[PBE0@PBE] Si3H, sheet, two layers, parallel, H over Si: IP = 5.3 eV
[PBE] orthorhombic Mg2CdAsP [Pmm2, orthorhombic], (1+1) SL: theoretical band gap = 0.0 eV
[PBEsol] tetragonal AgPt [P4/mmm, tetragonal], (1+1) SL: ħω_p (directional average) = 6.916 eV, ab-plane unscreened plasma frequency = 7.644 eV, ωp ∥ c = 5.161 eV, ρ0λ averaged over transport directions = 8.242 10⁻¹⁶ Ω m², bulk resistivity × MFP, basal plane = 6.686 10⁻¹⁶ Ω m², ρλ product along [001] = 15.42 10⁻¹⁶ Ω m²
[PBE] CuGaSeS [I212121], 3 + 3 superlattice: average distance from S to its 4 nearest neighbors = 2.335 Å
[PBEsol] hexagonal ZrWN2 [P-6m2, hexagonal] (remark: doubtful: it includes the strain energy of another functional's geometry): formation energy = -1.1 eV atom⁻¹
[SevenNet-0 (machine-learned potential)] trigonal Li2CuHgSb2 [P3m1, trigonal], (2+2) SL: formation energy = -0.3 eV atom⁻¹
[PBEsol] zinc-blende AlP [F-43m]: hardness (Vickers, empirical estimate) = 6.871 GPa, speed of sound (longitudinal, polycrystalline) = 7.934 km s⁻¹, polycrystalline shear wave velocity = 4.407 km s⁻¹, ΘD (elastic) = 533.6 K; vs expt.: Vickers hardness = 9.4 GPa (zincblende), Debye temperature = 687 K (300 K)
[PBE+D3(BJ)] WSTe, ultrathin sheet, bilayer, 180° twist, S above a hollow site: interlayer binding energy Eb of the two sheets = 0.532 J/m2
[MACE-MPA-0 (machine-learned potential)] rhombohedral LiBiTiSnO6 [R3, rhombohedral], (2+2) SL: average volume per atom = 12 Å3/atom
[PBEsol] ScGaInN3 [Pm], 1 + 1 superlattice (remark: doubtful): directional harmonic mean hole mass ⟨1/mh*⟩⁻¹ = 0.749 m_e
[WC] TiVMo [Imma]: average DOS within approximately ±0.4 eV of the Fermi level = 0.988 states/eV per atom
[WC] MoS2, ultrathin sheet, bilayer, 180° twist, S above a hollow site: IP = 5.5 eV
[WC] orthorhombic AsSI [Pnma, orthorhombic]: theoretical band gap = 1.2 eV
[HSE06@PBE] trigonal ZnCdTe2 [P3m1, trigonal], (2+2) SL: theoretical band gap = 1.4 eV
[LDA] trigonal BaSrPt2As2 [P-3m1, trigonal], (3+3) SL: average volume per atom = 24 Å3/atom
[rev-vdW-DF2] hexagonal TiWSe4 [P-6m2, hexagonal]: average volume per atom = 21 Å3/atom